Computed values

formula, space group, theory, bulk modulus K [GPa]
HfRe, Pm-3m, DFT-PBEsol, 222
rhombohedral AlAu2Ca, R-3m, DFT-PBEsol, 61
tetragonal SnAl4, I4/m, MACE-MPA-0 (machine-learned potential), 62
Hf2CuPd, Fm-3m, HISS, 147